DFT results

According to PBEsol, a (110)-oriented surface of Mo5As4 (I4/m) (13.5 Å thin film) has an electron work function of 4.2 eV.